{"compound": "(101)-oriented α-cristobalite SiO₂ with a single-silanol surface concentration of 4.9 × 10¹⁴ cm⁻²", "system": "O atom (in C9H17N2O3Zr; bonded to 2 O) of the adsorbed product of the step O-Zr(C5H5)(NMe2)2* + O3 → O-Zr(C5H5)(NMe2)(NMeCH2-OOOH)* (earlier: ZrCp(NMe2)3 binds at O-H and loses NMe2 as HNMe2), coverage 0.61 per nm²", "method": "PBEsol ΔSCF on r²SCAN+rVV10 geometries", "remark": "its lab check passed, but had no case like this; the product may have lower forms; less sure, as electrons probably drifted into a level that the hole pulls down", "core-level O 1s binding energy (from the vacuum level of the adsorbate-free surface, calibrated to one measured line) [eV]": 540.43, "core-level O 1s binding-energy shift (relative to the substrate's own line) [eV]": 2.49}